Simulation summary

Calculations on Ga₂Y₆O (Fm3̄m) with LDA yield a DOS within ~0.2 eV of E_F of 0.831 states/eV per atom.